compound	symmetry	system	method	remark	surface energy γ [J/m^2]
Au1 Ni3 Zn2 (110) surface	P4/mmm, No. 123	7.9 Å film	optPBE-vdW	doubtful: it includes the strain energy of another functional's geometry	1.37
Au1 Sb2 Sn1 (100) surface	Cmmm, No. 65	11.8 Å film	PBEsol	-	0.33
Al1 Cu1 Ge1 (110) surface	F-43m, No. 216	8.1 Å film	r²SCAN	-	1.01
Fe6PdNi5	Cmmm	(010) surface, 5.3 Å film	HSE06	doubtful: it includes the strain energy of another functional's geometry	2.04
F6 Pd1 Rb2 (111) surface	Fm-3m, No. 225	19.8 Å film	PBEsol	-	0.10
C1 Mn2 Sc2 Si2 (100) surface	I4/mmm, No. 139	5.7 Å film	PBEsol	-	1.98
Ba1 Ga2 Pt2 (100) surface	P4/nmm, No. 129	6.7 Å film	MACE-MPA-0 (machine-learned potential)	-	0.69
Ti1 V3 (001) surface	Cmcm, No. 63	6.3 Å film	MEAM (force field)	-	2.54
Ag1 Al1 Se2 (11-20) surface	P3m1, No. 156	5.6 Å film	SevenNet-0 (machine-learned potential)	-	0.24
C1 Mg2 Rh6 (111) surface	Fm-3m, No. 225	4.5 Å film	PET-OMat-S (machine-learned potential)	-	1.74
Ta5 Ti2 (100) surface	I4/mmm, No. 139	4.9 Å film	r²SCAN	-	2.34
PdCu2Sn2	P-6m2	(11-20) surface, 4.4 Å film	SOGGA	doubtful: it includes the strain energy of another functional's geometry	0.89
LaPdCuSn2	P4/nmm	(100) surface, 9.0 Å film	PBEsol	-	1.10
Co5 Ga1 Mn6 (010) surface	Cmmm, No. 65	12.0 Å film	r²SCAN	-	2.46
Se2 Te1 Zn3 (100) surface	I-4m2, No. 119	4.1 Å film	N12	doubtful: it includes the strain energy of another functional's geometry	0.18
Ge2 Mg1 Sr1 Zn1 (100) surface	I-4m2, No. 119	6.6 Å film	r²SCAN	-	0.96
In2 Ir2 La1 (100) surface	I4/mmm, No. 139	6.4 Å film	HSE06	doubtful: it includes the strain energy of another functional's geometry	1.16
Pb1 Se1 (10-10) surface	P63/mmc, No. 194	14.6 Å film	HSE06	doubtful: it includes the strain energy of another functional's geometry	0.25
ordered Cd0.5Zn0.5S (010) surface	Cm, No. 8	3.9 Å film	PET-MAD-S 1.6 (machine-learned potential)	-	0.40
Au2 Pd3 Sn2 (001) surface	C2/m, No. 12	13.0 Å film	r2SCAN+SOC	doubtful: it includes the strain energy of another functional's geometry	0.87
Cs2 Pb2 S1 Te2 (010) surface	C2/m, No. 12	13.1 Å film	r²SCAN	-	0.19
Ir1 Li1 Sb1 Sc1 (110) surface	F-43m, No. 216	4.5 Å film	HSE06	doubtful: it includes the strain energy of another functional's geometry	1.23
Rh3 V1 (0001) surface	P63/mmc, No. 194	10.7 Å film	HSE12	doubtful: it includes the strain energy of another functional's geometry	2.64
ordered In0.6Al0.4P0.2As0.8 (100) surface	Imm2, No. 44	4.1 Å film	r2SCAN+D3(BJ)	-	0.69